First-principles data

When the initial uptake of MoO2Cl2 after the inhibitor acetylacetone (enol) (100 Pa; a layer with a one-molecule gap in each cell wherever it stays) on amorphous WO3 with 4.1 OH per nm² (a model of tungsten's native oxide) versus amorphous HfO2 with 6.7 OH per nm² (precursor at 10 Pa) is calculated with transition-state theory on ωB97M-V//r2SCAN+rVV10 (no better than guessing on published processes) (remark: r2SCAN+rVV10 missed its lab check on sticking probabilities; first steps on ideal surfaces, not a film's selectivity; one patch of a glass that a learned potential made; this approach missed its lab check on selectivity; uptake on HfO2 is rough; uptake on oxidised W is rough), the decades of uptake selectivity, oxidised W over HfO2, at 400 °C is -3.3.